Computed values

With r2SCAN+D3(BJ)-ATM, we obtain for Al2 Ge1 Rh2 (space group P-3m1, trigonal) a calculated band gap of 0.00 eV. With DFT (r2SCAN), we obtain for the (001) facet of S2 Zr5 (space group C2/c, monoclinic) (film 6.4 angstroms in thickness) a density of states within about 0.2 eV of the Fermi level of 0.741 states/eV per atom.